| Formula | Case | Method | Remark | Result |
|---|---|---|---|---|
| reaction NiCl* + H* → Ni* + HCl* on Ni(111) | - | rev-vdW-DF2 | this method puts whole depositions too far uphill | ΔrE for separately adsorbed species 1.70 eV |
| the reaction Al(N(CH3)2)2(Cp)* → Al(N(CH3)2)(Cp)* + N(CH3)2* on Al/Sc-terminated Al3Sc(111) | - | RPBE//rev-vdW-DF2 | this method puts whole depositions too far uphill | ΔrE for separately adsorbed species -0.36 eV |
| OH-terminated amorphous SiO2 (4.1 OH nm⁻²) | reaction O-H* + Ru(tmm)(CO)3 → O-Ru(CO)3(tmm·H)* (Ru(tmm)(CO)3 = tricarbonyl(trimethylenemethane)ruthenium) at a full inhibitor layer of benzotriazole (bound by benzotriazole + OH* → C6H4N3* + H2O; 2.1 per nm²), less one molecule per cell,, 1.45 nm² of surface per supercell | optB88-vdW//r2SCAN+rVV10 | not checked against measurements; one patch of a glass that a learned potential made; the reference layer relaxed to a lower form; the slab has a lower form | E(adsorbed products) − E(separated reactants) -0.93 eV |
| OH-terminated amorphous Ta2O5 (4.7 OH nm⁻²) | reaction Hf(NMe2)4 → HfC8H24N4(H2)* (in which the surface's O-H bond parts, with what it took from the surface in brackets; Hf(NMe2)4 = tetrakis(dimethylamido)hafnium) at a full inhibitor layer of trimethoxy(propyl)silane (bound by Si(nPr)(OMe)3 + H* → SiC5H13O2* + CH4O; 1.6 per nm²), less one molecule per cell,, 1.27 nm² of surface per supercell | r2SCAN+rVV10 | not checked against measurements; one patch of a glass that a learned potential made; the slab has a lower form | E(adsorbed products) − E(separated reactants) -1.94 eV |
| clean (100)-oriented TiN surface | reaction Ru(tmm)(CO)3 → Ru(tmm)(CO)2* + CO* (Ru(tmm)(CO)3 = tricarbonyl(trimethylenemethane)ruthenium) at a full inhibitor layer of butanal (bound by butanal → C4H7O* + ½ H2; 5.6 per nm²), 1.78 nm² of surface per supercell | r2SCAN+rVV10 | not checked against measurements; the inhibitors move aside, over an unknown barrier | E(adsorbed products) − E(separated reactants) 1.06 eV |
| reaction W((CH3)3CN)(N(CH3)2)2* → W((CH3)3CN)(N(CH3)2)* + N(CH3)2* on Si-terminated tetragonal WSi2(112) | - | rev-vdW-DF2 | this method puts whole depositions too far uphill | ΔrE for separately adsorbed species -0.59 eV |
| decomposition CHNH* → CNH* + H* over Si-terminated PtSi(011), indexed with b < a < c | - | optB88-vdW//rev-vdW-DF2 | not checked against measurements | ΔrE for separately adsorbed species 0.57 eV |
| clean Ru(0001) | reaction RuO4 → RuO3* + O* at a full inhibitor layer of CF3COOH (bound by CF3COOH → C2O2F3* + ½ H2; 6.3 per nm²), 1.57 nm² of surface per supercell | optB88-vdW//r2SCAN+rVV10 | not checked against measurements; the inhibitors move aside, over an unknown barrier | E(adsorbed products) − E(separated reactants) -2.04 eV |
| OH-terminated amorphous HfO2 (6.7 OH nm⁻²) | reaction [C4H9O3P]H* + MoCl5 → [C4H9O3P]MoCl4* + HCl at a full inhibitor layer of butylphosphonic acid (bound by BuPO3H2 + OH* → PC4H10O3* + H2O; 3.3 per nm²), less one molecule per cell,, 1.19 nm² of surface per supercell | rev-vdW-DF2//r2SCAN+rVV10 | not checked against measurements; one patch of a glass that a learned potential made | overall energy change of reaction from isolated reactants to isolated products -0.08 eV |
| CH3NCH* dissociation to CH3N* + CH* on Mo3Si(110)-Si | - | rev-vdW-DF2 | not checked against measurements | ΔrE for separately adsorbed species -0.22 eV |
| clean Cu(111) | reaction Ta(NMe2)5 → Ta(NMe2)4* + NMe2* (Ta(NMe2)5 = pentakis(dimethylamido)tantalum) at a full inhibitor layer of butanethiol (bound by BuSH → C4H9S* + ½ H2; 6.1 per nm²), less one molecule per cell,, 1.48 nm² of surface per supercell | optB88-vdW//r2SCAN+rVV10 | not checked against measurements; a product has no bond to the surface, and might desorb; a surface atom is drawn up, over an unknown barrier | E(adsorbed products) − E(separated reactants) 1.29 eV |
| B- and P-doped silica glass with B:P:Si = 3:2:14 (simulated as Si28B6P4O75) | reaction B-O + H2 → B-H + H-O of one molecule with one B-O bond, single site chosen for a low-energy product: bond length 1.36 Å, B under attack bound to 3 O, departing O bound to 1 B and 1 Si with a bond angle of 149° | r2SCAN+rVV10 | this method missed its lab check on reaction energies; the glass is a bond-switching model; other bonds change too | ΔrE relative to the infinitely separated molecule and glass, negative if exoergic 0.38 eV |
| the reaction SiF2* → SiF* + F* on Ir(111) | - | rev-vdW-DF2 | not checked against measurements | ΔrE for separately adsorbed species 1.19 eV |
| otherwise bare Ge(001)-(2×1) strained −3.0% in plane | reaction SiH2* → SiH* + H* (decomposition of an adsorbed fragment; the group's H moves to a surface Ge atom that is two bonds from its site) bridging the two atoms of one dimer (Ge and Ge), slab model with a 2.41 nm² lateral cell | r2SCAN+rVV10 | not checked against measurements; the surface rearranged as it relaxed | reaction energy, E(products) − E(reactants) 0.43 eV |
| the reaction NH3* → NH2* + H* on Co/Si-terminated CoSi(100) | - | optB88-vdW//rev-vdW-DF2 | not checked against measurements | ΔrE for separately adsorbed species 0.06 eV |
| Zn(C2H5)2F(ads) → Zn(C2H5)F(ads) + C2H5(ads) on Mo(110) | - | RPBE//rev-vdW-DF2 | this method puts whole depositions too far uphill; a bond is so stretched that an adsorbate may be little more than its pieces | ΔrE for separately adsorbed species -0.33 eV |
| MoSi2(10-11) surface reaction CH2CH* → C2H2* + H* (hexagonal crystal structure, Si-terminated slab) | - | optB88-vdW//rev-vdW-DF2 | not checked against measurements | ΔrE for separately adsorbed species -0.17 eV |
| OH-terminated amorphous Al2O3 (7.2 OH nm⁻²) | reaction Mo(MeCp)(CO)2(NO) → Mo(MeCp)(CO)(NO)* + CO (Mo(MeCp)(CO)2(NO) = dicarbonyl(methylcyclopentadienyl)(nitrosyl)molybdenum) at a full inhibitor layer of bis(dimethylamino)dimethylsilane (bound by SiMe2(NMe2)2 + H* → SiC4H12N* + C2H7N; 1.8 per nm²), less one molecule per cell,, 1.11 nm² of surface per supercell | r2SCAN+rVV10 | not checked against measurements; one patch of a glass that a learned potential made; the slab has a lower form | E(adsorbed products) − E(separated reactants) -0.30 eV; overall energy change of reaction from isolated reactants to isolated products -0.18 eV |
| decomposition of surface-bound CCHCHCO to surface-bound CCCHCO and hydrogen adatom on W(110) | - | rev-vdW-DF2 | not checked against measurements | ΔrE for separately adsorbed species 0.02 eV |
| dissociation of adsorbed SiO into adsorbed O and Si on Al-terminated Al3Ti(110) | - | r2SCAN+rVV10//rev-vdW-DF2 | not checked against measurements | ΔrE for separately adsorbed species -1.00 eV |
| SiHI2* -> SiI2* + H* on RhSi(011) with the MnP structure, Si-terminated, in the b < a < c setting | - | r2SCAN+rVV10//rev-vdW-DF2 | not checked against measurements | ΔrE for separately adsorbed species -0.15 eV |
| reaction CO2* → CO* + O* on Si-terminated CoSi2(111) precovered with 3.6 CO per nm² | slab area 1.12 × 10⁻¹⁴ cm² per cell | r2SCAN+rVV10//rev-vdW-DF2 | not checked against measurements | ΔrE for separately adsorbed species 0.65 eV |
| Al(CH3CH(CH2)CH3)F* and F* formation from Al(CH3CH(CH2)CH3)F2* on the CoAl(110) surface terminated by aluminum and cobalt | - | rev-vdW-DF2 | this method puts whole depositions too far uphill | ΔrE for separately adsorbed species 0.64 eV |
| loss of one H from SiH3OC(CH3)(CHC(CH3)(O))* to form SiH2OC(CH3)(CHC(CH3)(O))* and H* on mixed Ni/Si-terminated NiSi(111) | - | optB88-vdW//rev-vdW-DF2 | not checked against measurements; a lower, chelated state may have been missed | ΔrE for separately adsorbed species -1.03 eV |